Simulation summary

With r2SCAN+rVV10, we obtain for the reaction [C4H9S]* + AlMe3 → Me* + [C4H9S]AlMe2* (AlMe3 = trimethylaluminium) at a full inhibitor layer of butanethiol (bound by BuSH → C4H9S* + ½ H2; 5.7 per nm²), less one molecule per cell, on bare (0001) face of ruthenium (1.57 nm² cell) a reacting Al-S distance at the transition state of 2.96 angstrom, a reacting Al-C distance at the transition state of 2.47 angstrom, a reacting C-Ru distance at the transition state of 3.46 angstrom and a reacting S-Ru distance at the transition state of 2.38 angstrom.